DFT results

(101)-oriented alpha-cristobalite SiO2 with 4.9 Q3 Si-OH surface sites per nm², band of the O-H stretch of weakly hydrogen-bonded OH bonded to Si (the higher in wavenumber of 2 such; 2 modes per cell) at the reacting site before the step O-H* + HfCp(NMe2)3 → O-Hf(C5H5)(NMe2)2* + HNMe2, 1.6 nm² cell; PBEsol (remark: not checked against measurements); infrared intensity per cell for polarization perpendicular to the surface 2.6 km/mol
otherwise H-passivated Si(001)-(2×1) surface, band of the Si-Si stretch of SiH2 bonded to two Si (mixed with the Si-Si stretch of SiH3 bonded to Si; one mode per cell) at the reacting site after the step Si2H6(g) → Si2H5* + H* (at the two atoms of one dimer (bare Si and bare Si)), 2.4 nm² cell; PBEsol (remark: not checked against measurements; the product may have lower forms; rough, from few k-points); per-cell infrared absorption intensity summed over x and y in the surface plane 5.3 km/mol
β-Si3N4(0001) functionalized with NH2 at 6.0/nm² and NH at 6.0/nm², band of the scissor of NH2 bonded to Si (the lower in wavenumber of 2 such; one mode per cell) at the reacting site after the step N-H* + N-Hf(NH2)3* → (N)2Hf(NH2)2* + NH3 (earlier: HfCl4 binds at N-H and loses Cl as HCl, then NH3 replaces the grafted group's Cl with NH2, releasing HCl (three times)), 1.5 nm² cell; rev-vdW-DF2 (remark: not checked against measurements; the product may have lower forms); infrared intensity per cell for polarization perpendicular to the surface 21 km/mol
hydroxyl-terminated monoclinic HfO2(-111) with 2.3 terminal and 2.3 bridged OH per nm², band of the symmetric Hf-O stretch of OH bonded to two Hf (mixed with the bend of OH bonded to two Hf; Hf-O stretch of OH bonded to two Hf; 2 modes per cell) at the reacting site after the step O-H* + HfCl4 → O-HfCl3* + HCl, 1.3 nm² cell; PBEsol (remark: not checked against measurements; the product may have lower forms; less sure, as it couples to atoms that were held; rough, from few k-points); per-cell infrared absorption intensity summed over x and y in the surface plane 230 km/mol